vdW-DF-cx gives Hf substituting for Zr (15-fold site) in Zr3AlS [Cmcm] (1 in 18) (remark: doubtful: it includes the strain energy of another functional's geometry) a substitution energy of 0.24 eV. HSE gives Si substituting for Ga (5-fold site) in Ga2O3 [R3m] (1 in 14) (remark: doubtful: it includes the strain energy of another functional's geometry) a substitution energy of -0.41 eV. r²SCAN predicts that Bi incorporated on the Si sublattice (4-fold site) in tetragonal Ca2MgCu4Si3 [P-4m2] (1/12 substitution) has a substitution energy of 0.13 eV. r2SCAN+SOC predicts that Ca incorporated on the Sr sublattice in tetragonal Sr2IrAuC [P4/mmm] (1/12 substitution) (remark: doubtful: it includes the strain energy of another functional's geometry) has a substitution energy of -0.05 eV. r²SCAN gives Br substituting for S in Ni5GeS2 [I4/mmm] (1 in 8) (remark: doubtful: it includes the strain energy of another functional's geometry) a substitution energy of 0.55 eV. LDA predicts that Sc incorporated on the In sublattice in InP (1/16 substitution) has a substitution energy of -1.24 eV. HSE predicts that Br incorporated on the Se sublattice (site 6 of 8) in a sheet of HfPt4S2Se8 (1/16 substitution) (remark: doubtful: the cells may differ in a second way, such as a distortion that only some of them made, so their differences needn't come from the stated change) has a substitution energy of 0.86 eV. r²SCAN gives Ag incorporated on the In sublattice in rock-salt InTe (1/16 substitution) a substitution energy of 0.24 eV. HSE gives Au incorporated on the Mo sublattice (6-fold site) in beta′-MoO3 [P2_1/c] (1/8 substitution) (remark: doubtful) a substitution energy of 12.38 eV. r²SCAN predicts that Co incorporated on the Ni sublattice (5-fold site) in orthorhombic SrNi2Ga2 [Cmme] (1/12 substitution) has a substitution energy of 0.86 eV. MACE-MPA-0 (machine-learned potential) predicts that P substituting for S (site 3 of 4) in TaNb2WS8 [P-6m2] (1 in 32) (remark: doubtful: it includes the strain energy of another functional's geometry) has a substitution energy of 2.16 eV. r2SCAN+SOC predicts that Cd incorporated on the In sublattice in antiperovskite Ni3InN (1/8 substitution) has a substitution energy of 0.06 eV.